formula	theory	remark	result
cubic YMg (100) on top of tetragonal Sr₂TiO₄ (001)	r²SCAN+rVV10 with HSE06 band edges	this method failed a lab check: a barrier's change between two metals on one substrate	Schottky barrier to the conduction band -0.0789 eV; Schottky barrier to the valence band 3.61 eV
cubic InP (110) grown on antiferroelectric PbZrO₃ (100), fit 2	r²SCAN+rVV10	-	interfacial work of separation 0.677 J/m²; minimum distance across the interface d_min 2.20 Å; interface dipole 0.642 eV
SnO on GaSe	HSE06 with r²SCAN's spin-orbit shift	-	calculated bandgap of the bottom layer 2.98 eV; calculated bandgap of the top layer 3.96 eV
junction between InₓAl₁₋ₓAs (x = 0.3125) and InP, (001) orientation, at the in-plane lattice constant of InP	HSE06 + SOC	-	Ec(second layer) - Ec(first layer) -0.489 eV; Ev(first layer) - Ev(second layer) 0.164 eV; calculated bandgap of the first layer 1.71 eV; calculated bandgap of the second layer 1.38 eV
Pb (111)/polar orthorhombic hafnia-type HfO₂ (100)	r²SCAN+rVV10 with HSE06 band edges	-	Schottky barrier to the conduction band 1.62 eV
junction between BaₓSr₁₋ₓTiO₃ (x = 0.5) and KNbO₃, (001) orientation, at the in-plane lattice constant of Ba₀.₅Sr₀.₅TiO₃	a dielectric-dependent hybrid + SOC	this method failed a lab check: barrier for electrons	Ec(second layer) - Ec(first layer) -0.529 eV
GaAs/In0.5Al0.5As0.3125P0.6875 on GaAs(110)	HSE06 + SOC	-	Ec(second layer) - Ec(first layer) 0.100 eV; Ev(first layer) - Ev(second layer) 0.475 eV; calculated bandgap of the first layer 1.30 eV; calculated bandgap of the second layer 1.88 eV
Pbcn W2C(010) on Pm-3m MgAg(111)	r²SCAN+rVV10	-	interfacial work of separation 3.10 J/m²; minimum distance across the interface d_min 2.19 Å